Simulation summary

Within r²SCAN, Co at the (11-21)[1-100] symmetric tilt grain boundary in hcp Ru (substituted for Ru, areal solute concentration 1.19 atoms/nm²) (remark: the functionals differ on the solute's moment) is found to have a cobalt solute magnetic moment of 1.78 Bohr magnetons.
The reaction SiMe2(NMe2)2 → C6H17N2Si* + H* (by C-H scission, with the H going to the surface's N; SiMe2(NMe2)2 = bis(dimethylamino)dimethylsilane) on pristine TiN(100) (1.16 nm² surface unit cell) was studied in RPBE//r²SCAN+rVV10 (remark: not checked against measurements), where its adsorbed-product state energy with respect to the isolated reactants equals 1.86 eV.
An O atom (bonded to 3 In and 1 Ga; 3.08 Å from the defect) at interstitial H (charge -1; as H on metal; nearest metals Zn at 1.7 Å, Ga at 1.9 Å, In at 3.0 Å, In at 3.3 Å and Zn at 3.4 Å) in glassy InGaZnO4 was studied in LAK on r²SCAN geometries (remark: such values missed their lab check; a learned potential made the glass; usually not the lowest form at this charge; the sign means little, as η is near 1), where its ¹⁷O QCC (C_Q) equals 2.61 MHz.
gaseous Si(O)HMe (name: hydrido(methyl)oxosilicon) was studied in B2GP-PLYP-D3(BJ)//ωB97X-D3(BJ) (remark: not checked against measurements), where its ionisation energy (vertical) equals 10.39 eV, its electron affinity E(optimized neutral) − E(optimized anion) equals 0.47 eV and its anion vertical electron detachment energy (VEDE) equals 1.33 eV.
Within r²SCAN+rVV10, the reaction N-H* + AlMe2(OiPr) → N-AlMe2* + iPrOH (first ligand exchange) on β-Si3N4(0001) with 6.0 NH2 and 6.0 NH per nm² (1.50 nm² cell) is found to have a TS bond length of the new H-O bond of 1.13 Å, a TS bond length of the new Al-N bond of 1.91 Å, a TS bond length of the scissile N-H bond of 1.46 Å, a TS bond length of the scissile Al-O bond of 1.91 Å and a transition-state ν_imag (lower bound) of 778 1/cm.
a T-phase (P42/nmc) HfO2 (101) film with 4 layers of metal ions and vacuum on both sides (clean slab, indexed to a 3.6 × 3.6 × 5.2 Å bulk cell) was studied in LDA on r²SCAN+rVV10 geometries (remark: not checked against measurements), where its specific surface energy (mean of both faces) equals 1.47 J/m², its energy difference E − Em (m: bulk monoclinic P21/c phase) equals 628.5 meV per cation, its bulk energy difference ΔE, parent phase minus monoclinic (P21/c) phase equals 114.6 meV per cation and its absolute electrostatic potential energy difference between the vacuum regions on either side of the slab equals 0.00 eV.
Within r²SCAN, Pd_{i} migration in quartz (silicon dioxide) (P3221) (path: the lowest for long-range travel along one line, charge +1) (remark: a rival form or path lies close; the supercell may bias an open shell's anisotropy; not checked against measurements) is found to have a lowest principal component of the activation elastic dipole tensor, transition state minus the orientation average of the ground state (positive if the crystal expands) of -0.7 eV, an intermediate principal value of the saddle-point elastic dipole tensor relative to the orientation-averaged ground state (positive = expansive) of 0.2 eV and a largest eigenvalue of ΔPij = Pij(saddle) − ⟨Pij(ground state)⟩ averaged over orientations (positive for lattice expansion) of 4.4 eV.
Within RPBE ΔSCF on r²SCAN+rVV10 geometries, a Pt atom (bonded to 4 C, and to 2 Si of the surface) of intact adsorbed Pt(MeCp)Me3 on clean (001) face of TiSi2 in the C54 structure (adsorbed at a surface density of 0.64 × 10¹⁴ per cm²) (remark: not checked against measurements; the thin slab distorts; the surface is metastable, as it has a lower form; partly dissociated, with a bond stretched by over 18%; at best metastable, as a reacted form is lower; less sure for a transition metal in a compound) is found to have a core-level Pt 4f7/2 binding-energy shift (relative to Pt bonded to 8 C in gaseous Pt(MeCp)Me3, after adding the adsorbate-free surface's work function) of -2.10 eV.
Within r²SCAN on HSE06 geometries, a carbon–gallium defect pair (C_{i}–Ga_{Si}) in silicon (Si) (charge 0, spin 1/2, about C2v symmetry, nucleus: Si with 4 Si at 2.35 to 2.36 Å, 8.95 Å from the atom with the most spin, mean of 4 alike) (remark: rough, as it's sensitive to the k-mesh; the isotropic part lacks core polarization) is found to have a ²⁹Si a_iso of -5.03 MHz and an anisotropic ²⁹Si hyperfine constant b (A∥ = a + 2b) of -0.24 MHz.
The reaction Ru(EtCp)2 → C14H17Ru* + H* (by C-H scission; Ru(EtCp)2 = bis(ethylcyclopentadienyl)ruthenium) at a full inhibitor layer of ethanol (bound by EtOH → C2H5O* + ½ H2; 5.9 per nm²) on Mo(110) (clean surface) (cell footprint 1.54 nm², gas pressure set to 10 Pa) was studied in transition-state theory on rev-vdW-DF2//r²SCAN+rVV10 (remark: not checked against measurements; an unconfirmed saddle; assumes that the H is carried off; with estimated vibrations), where its log10 of the net rate per site in s⁻¹ at 150 °C, ignoring competing reactions equals -8.6, its log10 of the net rate per site in s⁻¹ at 250 °C, ignoring competing reactions equals -7.3 and its log10 of the net rate per site in s⁻¹ at 350 °C, ignoring competing reactions equals -6.3.
Within ωB97X-D3(BJ), the activated complex in the gas-phase conversion of Al(CH3)3 and Si(OH)(CH3)(OSiH3)2 into Al(OSi(CH3)(OSiH3)2)(CH3)2 and CH4 (singlet path; second reactant: a molecular model of a silanol beside a methyl; surface modeled: a low-k organosilicate) is found to have a r(Al–C) for the bond being broken of 2.11 Å, a Mayer bond order of the scissile aluminum–carbon bond of 0.73, a r(H–O) for the bond being broken of 1.14 Å, a Mayer bond order of the scissile hydrogen–oxygen bond of 0.49, an Al-O distance (forming bond) of 1.91 Å and a Mayer bond order between the bond-forming Al and O atoms of 0.55.
Within ωB97M-V without VV10//ωB97X-D3(BJ), gaseous CrO2(OH) (name: hydroxodioxochromium) (remark: not checked against measurements) is found to have a static isotropic electronic polarizability α_iso of 6.22 Å^3.
Within DD-PBE0 on HSE06 geometries, a vacancy of Al next to interstitial H in α-Al2O3 (R-3c) (charge 0, spin 1, about C1 symmetry, nucleus: O with 3 Al at 1.87 to 1.96 Å, 2.98 Å from the atom with the most spin) (remark: the ground state is unsure) is found to have a ¹⁷O Fermi contact term of -26.9 MHz, a ¹⁷O anisotropic HFCC A_aniso (A∥ = A_iso + 2A_aniso) of -62.5 MHz, a CQ(¹⁷O) of -13.8 MHz and a N↑ − N↓ in the atom's Voronoi cell of 0.809 electrons.
Within HSE06 on r²SCAN+rVV10 geometries, Si_Al substitutional defect at the 180° DW on (10-10) in wz-AlN (IDB* zigzag wall, q = +1, 93 Å² of wall per defect) (remark: not checked against measurements; uncorrected for its images' field, which can attract the wall) is found to have a trapping energy of the defect at the domain wall, positive if attractive of 0.094 eV and an absolute domain-to-domain energy difference of the defect of 0.000 eV.
Within rev-vdW-DF2, CH2C(CH)N(ads) → CH2CN(ads) + CH(ads) on TaSi2(10-12) with Si termination (remark: this method missed its lab check) is found to have a barrier height from the adsorbed reactant to the transition state of 0.76 eV.
An O atom (neighbours Ga at 1.80 Å (which has 4 O), Zn at 1.89 Å (4 O), Zn at 1.93 Å (4 O); 3.23 Å from the defect) at interstitial H (charge -1; as H on metal; nearest metals Ga at 1.6 Å, Ga at 2.1 Å, Ga at 2.9 Å, Zn at 3.1 Å and Zn at 3.2 Å) in amorphous Ga-Zn mixed oxide with a molar Ga-to-Zn ratio of 2:1 was studied in LAK ΔSCF on r²SCAN geometries (remark: not checked against measurements; a learned potential made the glass; usually not the lowest form at this charge; includes a lasting rearrangement of the glass; without the cell's charged background, about 0.2 eV higher per unit of positive charge), where its O 1s core-level shift (CLS) from the mean O binding energy in the pristine film equals -0.87 eV.
B migration by the interstitial mechanism in fcc Ir (Fm-3m) (path: the lowest for long-range travel) was studied in r²SCAN (remark: the same calculation in PBEsol missed its lab check), where its lowest principal component of the activation elastic dipole tensor, transition state minus the orientation average of the ground state (positive if the crystal expands) equals -6.8 eV, its intermediate principal value of the saddle-point elastic dipole tensor relative to the orientation-averaged ground state (positive = expansive) equals 14.5 eV and its largest eigenvalue of ΔPij = Pij(saddle) − ⟨Pij(ground state)⟩ averaged over orientations (positive for lattice expansion) equals 14.5 eV.
Within GGA-PBEsol, the Σ59 (7-13)[11-2] symmetric tilt grain boundary in diamond-cubic C (remark: not checked against measurements; the cut leaves faces that lie above the crystal's plain ones) is found to have a work of separation of 7.48 J/m².
Within ωB97M-V//PBE0-D3(BJ), the gas-phase reaction GeI4 + H2S → GeI3(SH) + HI (remark: not checked against measurements; the barrier from the reactants' complex may be much higher) is found to have a one-step barrier height in enthalpy at 298 K with respect to the free reactants of 136.7 kJ/mol, a one-step Gibbs free energy barrier at 298 K and 1 bar relative to the separated reactants of 177 kJ/mol, a one-step Gibbs free energy barrier at 500 K and 1 bar relative to the separated reactants of 205 kJ/mol and a one-step Gibbs free energy barrier at 700 K and 1 bar relative to the separated reactants of 233 kJ/mol.
Within PBEsol + Boltzmann transport with a constant mean free path, Zr4CuP (P4/mcc) (r²SCAN geometry) (remark: the same calculation in r2SCAN missed its lab check) is found to have a weak-field ordinary Hall coefficient at 295 K with the magnetic field along the a axis of 0.924 ×10⁻¹⁰ m³/C, a 295 K low-field ordinary Hall coefficient (B along c, electrons negative, holes positive) of 2.49 ×10⁻¹⁰ m³/C and a directional mean of the ordinary Hall coefficient for ωcτ ≪ 1 at 295 K (RH < 0 for electrons) of 1.45 ×10⁻¹⁰ m³/C.
a lone Rh ad-atom on W(110) was studied in transition-state theory on PBEsol with r²SCAN+rVV10's prefactor (remark: the same calculation in r2SCAN+rVV10 missed its lab check on barriers), where its single-path hopping rate in the most favorable direction at 25 °C equals 0.23 s⁻¹, its single-path hopping rate in the most favorable direction at 100 °C equals 87 s⁻¹, its single-path hopping rate in the most favorable direction at 250 °C equals 76000 s⁻¹ and its single-path hopping rate in the most favorable direction at 400 °C equals 3.2e+06 s⁻¹.
the isolated neutral Cr–Ba diatomic system (CM-frame energies, classical scattering off the repulsive wall of the lowest electronic state found) was studied in scalar-relativistic ωB97M-V (remark: not checked against measurements), where its momentum-transfer cross section at 100 eV equals 4.46 Å², its momentum-transfer cross section at 300 eV equals 2.79 Å², its momentum-transfer cross section at 1000 eV equals 1.49 Å² and its momentum-transfer cross section at 3000 eV equals 0.783 Å².
the reaction AlCl2I* → AlClI* + Cl* on Al-terminated Al3Ti(110) was studied in rev-vdW-DF2, where its dTS(Al-Cl), breaking bond equals 3.10 Å, its imaginary frequency of the transition state (magnitude, rigid slab) equals 69 1/cm, its total net Bader charge of the adsorbed species in the TS geometry equals -1.48 e and its E_ZPE(TS) − E_ZPE(IS) equals -0.01 eV.
an unsupported 6-cation-layer HfO2 (-111) slab cleaved from the monoclinic P21/c phase (bare, doped with 1 Zr for Hf per 44 Å² cell, dopants in the outermost cation layer) was studied in LDA on r²SCAN+rVV10 geometries (remark: not checked against measurements), where its solution energy (taking up monoclinic ZrO2 and giving off monoclinic HfO2) equals -0.125 eV per Zr and its Δ(E_vac,near − E_vac,far) on doping (faces near to and far from the dopants) equals -0.05 eV.
gaseous HfBr2 (name: hafnium dibromide) was studied in r²SCAN-D4//ωB97X-D3(BJ), where its triplet energy relative to the singlet (without ZPE) equals 0.17 eV.
Within rev-vdW-DF2, CH adsorbed on Rh(111) precovered with 11.9 O per nm² (1.01 nm² cell) (remark: this method missed its lab check on clean surfaces) is found to have a formation energy ΔEf with respect to gaseous CH4 and H2 of 1.49 eV and a ΔE_ads relative to the clean surface (positive = weaker adsorption) of 0.90 eV.
the reaction CH3CHCO* + O* → CH2CHCO* + OH* on Co(0001) was studied in harmonic transition-state theory on RPBE//rev-vdW-DF2, where its common logarithm of the rate constant of the forward reaction in s⁻¹ per site, at 200 °C and unit coverages equals -1.9, its common logarithm of the rate constant of the forward reaction in s⁻¹ per site, at 300 °C and unit coverages equals 0.6, its common logarithm of the rate constant of the forward reaction in s⁻¹ per site, at 400 °C and unit coverages equals 2.5 and its log10 of the reverse rate constant in s⁻¹ at 300 °C, per site at unit coverages equals 3.1.
the isolated neutral N–Zr diatomic system (energies in the center-of-mass system, collision at zero impact parameter, lowest state found) was studied in scalar-relativistic MP2 (remark: not checked against measurements; less sure, as one determinant describes the pair poorly), where its internuclear separation at closest approach for E = 100 eV equals 0.826 Å.
A Ga atom (bonded to 6 O; 2.98 Å from the defect) at interstitial H (charge -1; as H on metal; nearest metals Ga at 1.5 Å, Ga at 2.9 Å, Ga at 2.9 Å, Ga at 3.0 Å and Ga at 3.3 Å) in glassy Ga2O3 was studied in r²SCAN (remark: such values missed their lab check; a learned potential made the glass; usually not the lowest form at this charge), where its ⁷¹Ga quadrupolar coupling constant C_Q equals 8.3 MHz and its electric field gradient asymmetry parameter equals 0.16.
Within PBEsol on r²SCAN geometries, solute Mo atoms in titanium diboride (TiB2) (P6/mmm) (chemical potentials bounded by the elemental phases or spontaneous vacancy formation, competing compounds not considered) (remark: the same calculation in r2SCAN missed its lab check; may not be converged with the cell's size; this route is in doubt) is found to have an equilibrium Ea for Ti-vacancy-assisted diffusion from the ground-state site, Ti-rich of 12.61 eV and an equilibrium activation energy for diffusion by the Ti vacancy mechanism, relative to its most stable site (B-rich limit) of 9.22 eV.
hydrogen interstitial (H_i) in a-In-Ga-Zn-O with In:Ga:Zn = 5:1:6 (162-atom cell, configuration 5) was studied in HISS (remark: a learned potential made the glass; the activation energy is too high, to judge by measurements), where its long-range migration barrier from the lowest-energy site, charge state +1 equals 1.14 eV.
a proton bound to O at the head-to-tail 90° domain wall on (101) in tetragonal PbTiO3 (q = +1, defect site (0.5, 0, 0.5) in the nonpolar parent cell, 89 Å² of wall per defect) was studied in PBEsol on r²SCAN+rVV10 geometries (remark: not checked against measurements; a lower bound), where its barrier to domain-wall motion in the defect-free reference, same wall area equals 0.047 eV.